{"compound": "hexagonal FeNiP", "space_group": "P-62m, hexagonal", "system": "+5.4% shear strain between [11-20] and [0001]", "method": "vdW-DF-C09", "N(E) within ~0.2 eV of EF [states/eV per atom]": 0.726, "spin polarization ratio near the Fermi energy [%]": -63.45, "largest on-site spin moment [Bohr magnetons]": 1.449}
{"compound": "Ta4C3Si", "space_group": "Pmm2", "method": "TPSS", "N(E) within ~0.2 eV of EF [states/eV per atom]": 0.307}